DFT results

Compound; System; Functional; Entropy change of the reaction at 298 K and 1 bar [J/(mol K)]; Zero-point energy correction to the reaction enthalpy [kJ mol⁻¹]
gas-phase ligand exchange between Al(CH3)2Cl and SiH2Cl2 to form AlH(CH3)Cl and SiHCl2CH3; -; ωB97X-D3(BJ); 0.5; -0.4
the gas-phase reaction Si(CH3)2(N(CH3)2)2 + cyclo[OSiH2OSiH2] → Si(CH3)2(N(CH3)2)(OSiH2OSiH2N(CH3)2); "second reactant: a molecular model of a siloxane ring of two Si; surface modeled: silica"; ωB97X-D3(BJ); -156.6; 6.8